crystal	symmetry	system	method	ΔE_sub [eV]
P₃Sc₇	P6₃mc, no. 186	W atom occupying a Sc lattice site (W_Sc) (site 1 of 3), substituted fraction x = 1/28	PET-OMAD-S (machine-learned potential)	0.53